1. YRb3F6 (space group Ia-3, #206): HSE calculated energy band gap 7.8 eV
2. BeZn4Ca15O20 (space group P1, #1): r²SCANh calculated energy band gap 4.5 eV